DFT results

When a surface Ta atom (bonded to 5 N, and to Cl of the adsorbate; 0.6 Å below the adsorbate-free surface's top heavy atom; one of 3 alike) beside intact adsorbed SiCl4 on bare cubic TaN(100), distorted (coverage 0.65 per nm²) is calculated with r²SCAN+rVV10 (remark: the thin slab distorts; the surface is metastable, as it has a lower form; partly dissociated, with a bond stretched by over 18%; at best metastable, as a reacted form is lower), the shortest bond length Ta-N is 2.17 Å, the longest bond length Ta-N is 2.37 Å and the bond length Ta-Cl (to the adsorbate) is 2.50 Å.